{"compound": "orthorhombic antiperovskite Sr3SiO(010) covered by tetragonal Ir3Si(001)", "method": "r2SCAN+rVV10", "remark": "this method failed a lab check: work of separation", "work per unit area to separate the interface into two free surfaces [J/m²]": 1.75}
{"compound": "RhSi/AlP(001) stack", "method": "DFT-r2SCAN", "γ_int [J/m²]": 1.40}
{"compound": "InAs0.3125P0.6875/InP heterostructure grown on InP(110)", "method": "HSE06 + spin-orbit coupling", "conduction band lineup (InP measured from InAs0.3125P0.6875) [eV]": 0.109, "valence band lineup (InAs0.3125P0.6875 measured from InP) [eV]": 0.232, "computed band gap of InAs0.3125P0.6875 [eV]": 1.043, "computed band gap of InP [eV]": 1.384}
{"compound": "Ag/Si(110) stack", "method": "r2SCAN with HSE06 band edges", "remark": "this method failed a lab check: a barrier's change between two contacts on one III–V crystal; this method failed a lab check: a barrier's change between two nitrides or other such compounds on Si or Ge", "Schottky barrier height for electrons [eV]": 0.67, "Schottky barrier height for holes [eV]": 0.44, "expt.": "Ag on Si: Schottky barrier for electrons 0.78 eV (single crystal, (111) face, n-type, cleaved surface, C-V), Schottky barrier for holes 0.54 eV (300 K, typical value, clean interface, zero field)"}
{"compound": "I-42m Cu2CdGeTe4(110) on P21/m TiS3(001)", "method": "r2SCAN+rVV10", "work per unit area to separate the interface into two free surfaces [J/m²]": 0.31, "shortest interatomic distance across the interface [angstrom]": 2.24, "interfacial dipole shift [eV]": -0.17}
{"compound": "1L-MoTe2 covered by cubic BaF2(110)", "method": "r2SCAN+rVV10", "remark": "an idealized interface; this method failed its lab check", "inverse interfacial capacitance density at fixed ionic positions [m²/F]": 10.0, "extra SiO₂-equivalent thickness with electronic screening only [angstrom]": 3.5}
{"compound": "BaZrO3/PbZrO3 heterostructure grown on PbZrO3(001)", "method": "a dielectric-dependent hybrid + spin-orbit coupling", "remark": "this method failed a lab check: barrier for electrons", "conduction band lineup (PbZrO3 measured from BaZrO3) [eV]": -0.748}
{"compound": "orthorhombic Gd3GaO6(110) covered by anti-ThCr2Si2-type Gd2BiO2(001)", "method": "r2SCAN+rVV10", "remark": "this method failed a lab check: work of separation", "work per unit area to separate the interface into two free surfaces [J/m²]": 1.26}
{"compound": "perovskite LaLuO3(001)/hexagonal CaTa4O11(10-12) heterojunction", "method": "r2SCAN+rVV10 with HSE06 band edges", "valence band lineup (LaLuO3 measured from CaTa4O11) [eV]": 0.29, "conduction band lineup (LaLuO3 measured from CaTa4O11) [eV]": 1.90}
{"compound": "PtTeSe on WS2", "method": "r2SCAN+rVV10", "interlayer binding energy [meV Å⁻²]": 16.00, "interlayer distance [angstrom]": 3.403, "dipole-induced potential step at the interface [eV]": 0.055}
{"compound": "P4/mmm FePd(001) on Pm-3m TlCl(100)", "method": "r2SCAN+rVV10", "shortest interatomic distance across the interface [angstrom]": 2.93, "interfacial dipole shift [eV]": 0.90}
{"compound": "tetragonal CuGaS2(110) covered by cubic CoSi(110)", "method": "r2SCAN+rVV10", "shortest interatomic distance across the interface [angstrom]": 2.16, "interfacial dipole shift [eV]": 0.19}
{"compound": "fcc Ni(111) covered by cubic C(111)", "method": "r2SCAN+rVV10", "remark": "this method missed its lab check", "bulk static εr of the film material along the surface normal": 5.79, "ion-clamped dielectric constant of the film's bulk crystal perpendicular to the film plane": 5.79}
{"compound": "Ni(111) deposited on LiF(001)", "method": "r2SCAN+rVV10 with HSE06 band edges", "Schottky barrier height for electrons [eV]": 6.44}
{"compound": "Pm-3m TbZn(111) on R-3m Sb2Te3(0001)", "method": "r2SCAN+rVV10", "remark": "this method failed a lab check: work of separation", "work per unit area to separate the interface into two free surfaces [J/m²]": 2.63}
{"compound": "Hf3Co on amorphous HfO2", "method": "DFT-r2SCAN", "remark": "a learned potential made the glass", "metal work function after separation from the dielectric [eV]": 3.529, "unrelaxed W_sep [J/m²]": 3.796}
{"compound": "Hf5Ga3/Ga2AsP(001) stack", "method": "DFT-r2SCAN", "γ_int [J/m²]": -0.04}
{"compound": "Al0.6875Ga0.3125Sb/In0.875Ga0.125As heterostructure grown on GaSb(001)", "method": "HSE06 + spin-orbit coupling", "conduction band lineup (In0.875Ga0.125As measured from Al0.6875Ga0.3125Sb) [eV]": -1.393, "valence band lineup (Al0.6875Ga0.3125Sb measured from In0.875Ga0.125As) [eV]": 0.276, "computed band gap of Al0.6875Ga0.3125Sb [eV]": 1.335, "computed band gap of In0.875Ga0.125As [eV]": 0.218}
{"compound": "MoTeS/Mo0.25W0.75Se2 heterobilayer", "method": "HSE06 with r2SCAN's spin-orbit shift", "computed band gap of Mo0.25W0.75Se2 [eV]": 1.741, "computed band gap of MoTeS [eV]": 1.490}
{"compound": "cubic Mg2Sn(110) covered by tetragonal Zr2Ni(211)", "method": "r2SCAN+rVV10", "remark": "this method failed a lab check: work of separation", "work per unit area to separate the interface into two free surfaces [J/m²]": 2.19}
{"compound": "ErSi on Si(110), with segregated As", "method": "r2SCAN with HSE06 band edges", "remark": "this method failed its lab check; 4f levels left out", "Schottky barrier height for electrons [eV]": 0.42, "Schottky barrier height for holes [eV]": 0.70}
{"compound": "Ag(111) on Ca-ended CaTiO3(010) (orthorhombic perovskite structure)", "method": "r2SCAN+rVV10 with HSE06 band edges", "Schottky barrier height for electrons [eV]": 1.47}
{"compound": "amorphous Hf0.7Nb0.3O2.15 on 4H-SiC", "method": "dielectric-dependent PBE0", "remark": "a learned potential made the glass", "computed insulator band gap [eV]": 5.575}
{"compound": "tetragonal SnO(001) covered by tetragonal YSi2(001)", "method": "r2SCAN+rVV10 with HSE06 band edges", "remark": "this method failed a lab check: a barrier's change between two metals on one substrate", "Schottky barrier height for electrons [eV]": -0.03, "Schottky barrier height for holes [eV]": 0.27}
{"compound": "O as an interstitial at the interface of GaAs on Ge(110)", "system": "1.46×10¹⁴ per cm²", "method": "DFT-HSE06", "segregation energy from bulk Ge [eV]": -0.22, "impurity segregation energy (interface minus bulk GaAs) [eV]": -0.70, "partition energy in GaAs relative to Ge [eV]": 0.48, "band line-up shift (GaAs minus Ge) [eV]": 0.04}
{"compound": "In0.1875Al0.8125Sb/AlSb heterostructure grown on InAs(001)", "method": "HSE06 + spin-orbit coupling", "conduction band lineup (AlSb measured from In0.1875Al0.8125Sb) [eV]": 0.007, "valence band lineup (In0.1875Al0.8125Sb measured from AlSb) [eV]": 0.141, "computed band gap of In0.1875Al0.8125Sb [eV]": 1.271, "computed band gap of AlSb [eV]": 1.419}
{"compound": "Zr2Ag/3C-SiC(001) stack", "method": "r2SCAN with HSE06 band edges", "remark": "this method failed its lab check", "Schottky barrier height for electrons [eV]": 0.20, "Schottky barrier height for holes [eV]": 2.02}
{"compound": "Fm-3m CaSe(100) on F-43m InP(100)", "method": "r2SCAN+rVV10 with HSE06 band edges", "valence band lineup (CaSe measured from InP) [eV]": -0.90, "conduction band lineup (CaSe measured from InP) [eV]": 0.57}
{"compound": "I4/mmm Ba2ZrS4(001) on P-4m2 CdZnTe2(100) [zincblende (110)]", "method": "r2SCAN+rVV10 with HSE06 band edges", "valence band lineup (Ba2ZrS4 measured from CdZnTe2) [eV]": -1.05, "conduction band lineup (Ba2ZrS4 measured from CdZnTe2) [eV]": -1.22}
{"compound": "TiZn2/AlN(0001) stack", "method": "DFT-r2SCAN", "γ_int [J/m²]": 1.92}
{"compound": "Al0.5Ga0.5As0.125Sb0.875/InAs heterostructure grown on AlSb(110)", "method": "HSE06 + spin-orbit coupling", "conduction band lineup (InAs measured from Al0.5Ga0.5As0.125Sb0.875) [eV]": -1.177, "valence band lineup (Al0.5Ga0.5As0.125Sb0.875 measured from InAs) [eV]": 0.354, "computed band gap of Al0.5Ga0.5As0.125Sb0.875 [eV]": 0.959, "computed band gap of InAs [eV]": 0.135}
{"compound": "As substituting for Si at the MoSi2(110)/Si(001) interface", "system": "0.56×10¹⁴ per cm²", "method": "DFT-r2SCAN", "remark": "the reference site may not be converged; an idealized interface; this method failed its lab check", "segregation energy from bulk Si [eV]": -0.81, "impurity segregation energy (interface minus bulk MoSi2) [eV]": -1.48}